| compound | symmetry | system | method | result |
|---|---|---|---|---|
| ordered CuGa0.5Al0.5SeS | C2, #5 | calculated at 300 K | DFT-r2SCAN | median free path (heat carriers) 160 nm; median speed (heat carriers) 2.6 km/s; median lifetime (heat carriers) 53 ps |
| thiospinel Lu2FeS4 | - | - | DFT-r2SCAN | nearest neighbours (Fe–S) 2.39 Å; nearest neighbours (Lu–S) 2.67 Å |
| Ba3Sc2O5Te | P4/mmm, #123 | - | DFT-r2SCAN | static dielectric constant 22 |
| quartz-type BPO4 | P3_121, #152 | n-type carriers | HSE06+SOC | Seebeck coefficient at 900 K (doping 1e+18 per cm³) -559 μV/K; Seebeck coefficient at 900 K (doping 1e+19 per cm³) -362 μV/K; Seebeck coefficient at 900 K (doping 1e+20 per cm³) -176 μV/K |